Crystal  Symmetry  Case  Theory  Remark  Result
Pd4Pt27Al  Pm-3m, cubic  -  HSE  -  density of electronic states g(E) within roughly 0.4 eV on either side of the Fermi level 1.033 states/eV per atom
CdCs2S2  Ibam, orthorhombic  Cd-site Zn, 1 in 6  r²SCAN  -  substitutional energy -0.2 eV
Ca2CdAs2  Cmc21  -  r2SCAN+SOC  doubtful: it includes the strain energy of another functional's geometry  formation energy per atom -1.1 eV per atom
NiRhP(100) surface  P4/nmm, tetragonal  8.7 Å film  LDA  doubtful: it includes the strain energy of another functional's geometry  surface energy 2.2 J/m2